At the DFT-HSE06 level, a (101̄0)-oriented hexagonal EuHgPb surface (space group #186) (8.6 Å slab) (remark: doubtful: it includes the strain energy of another functional's geometry) shows a surface energy per unit area of 0.8 J m-2.
At the DFT-HSE06 level, a (110)-oriented tetragonal Hf₃Fe₂In surface (space group #123) (12.9 Å slab) (remark: doubtful: it includes the strain energy of another functional's geometry) shows a surface energy per unit area of 2.1 J m-2.
According to MACE-MPA-0 (machine-learned potential), a (0001)-oriented rhombohedral Y₂Ga₃Al₃ surface (space group #166) (9.3 Å slab) has a surface energy per unit area of 0.9 J m-2.
According to GAM, the (001) surface plane of orthorhombic PuSi (plutonium monosilicide) (space group #62) (8.4 Å slab) (remark: doubtful: it includes the strain energy of another functional's geometry) has a surface energy per unit area of 1.1 J m-2.
At the DFT-PBEsol level, a (001)-oriented monoclinic Li₂TeS₃ surface (space group #14) (7.7 Å slab) shows a surface energy per unit area of 0.3 J m-2.
At the DFT-PBEsol level, the (10-10) surface of Zn3S2Se (space group P31m) (17.3 Å film) shows a surface energy per unit area of 0.4 J m-2.
At the DFT-HSE06 level, the (010) surface of Cs2PbSn2Te4 (space group C2/m) (6.6 Å film) shows a surface energy per unit area of 0.3 J m-2.
At the DFT-PBEsol level, a (100)-oriented triclinic Cr₅NiS₈ surface (space group #2) (10.1 Å slab) (remark: not the ground state) shows a surface energy per unit area of 0.3 J m-2.
According to N12, a (112̄0)-oriented rhombohedral MgPbS₂ surface (space group #166) (7.8 Å slab) (remark: doubtful: it includes the strain energy of another functional's geometry) has a surface energy per unit area of 0.3 J m-2.
At the BLYP+D3 level, a (100)-oriented tetragonal NaMg₂AlSe₄ surface (space group #121) (9.4 Å slab) (remark: doubtful: it includes the strain energy of another functional's geometry) shows a surface energy per unit area of 0.9 J m-2.
According to PET-OMAD-S+D3(BJ) (machine-learned potential), a (101̄0)-oriented hexagonal Ti₂Si surface (space group #194) (15.2 Å slab) has a surface energy per unit area of 3.3 J m-2.
According to MACE-MPA-0 (machine-learned potential), a (112̄0)-oriented rhombohedral BeHgS₂ surface (space group #160) (7.5 Å slab) has a surface energy per unit area of 0.0 J m-2.
According to DFT-r2SCAN, a (110)-oriented tetragonal V₄W₃Mn surface (space group #123) (6.4 Å slab) has a surface energy per unit area of 3.3 J m-2.
At the DFT-PBEsol level, a (100)-oriented tetragonal BaSrCa₂Sb₂O surface (space group #107) (7.2 Å slab) shows a surface energy per unit area of 0.9 J m-2.
At the DFT-HSE06 level, a (010)-oriented monoclinic Ti₄Mo₃ surface (space group #8) (6.3 Å slab) (remark: doubtful: it includes the strain energy of another functional's geometry) shows a surface energy per unit area of 2.6 J m-2.
According to HISS, the (100) surface plane of orthorhombic BaCoO₃ (barium cobaltite) (space group #63) (8.5 Å slab) (remark: doubtful: it includes the strain energy of another functional's geometry) has a surface energy per unit area of 0.7 J m-2.
At the MACE-MPA-0 (machine-learned potential) level, a (001)-oriented monoclinic W₄Mo₃ surface (space group #12) (10.4 Å slab) shows a surface energy per unit area of 3.8 J m-2.
At the DFT-HSE06 level, a (112̄0)-oriented rhombohedral VSnO₂ surface (space group #166) (6.1 Å slab) (remark: doubtful: it includes the strain energy of another functional's geometry) shows a surface energy per unit area of 1.0 J m-2.
According to PET-OMAD-S (machine-learned potential), a (100)-oriented tetragonal Zr₄IrGa surface (space group #97) (9.9 Å slab) has a surface energy per unit area of 1.9 J m-2.
According to DFT-HSE06, the (100) surface plane of tetragonal Co₂B (dicobalt boride) (space group #140) (9.8 Å slab) (remark: doubtful: it includes the strain energy of another functional's geometry) has a surface energy per unit area of 2.5 J m-2.
According to DFT (LDA), the (110) surface of Co3AlSi5 (space group C2/c) (9.7 Å film) (remark: doubtful: it includes the strain energy of another functional's geometry) has a surface energy per unit area of 2.4 J m-2.
At the SevenNet-l3i5 (machine-learned potential) level, a (110)-oriented CsCl-type HfRu surface (13.6 Å slab) shows a surface energy per unit area of 1.7 J m-2.
At the DFT-r2SCAN level, a (110)-oriented triclinic La₃AuS₆ surface (space group #2) (10.7 Å slab) (remark: doubtful: the cells may differ in a second way, such as a distortion that only some of them made, so their differences needn't come from the stated change) shows a surface energy per unit area of 0.6 J m-2.
According to DFT-PBEsol, a (101̄0)-oriented trigonal Mg₆PtAg₂ surface (space group #164) (4.1 Å slab) has a surface energy per unit area of 1.0 J m-2.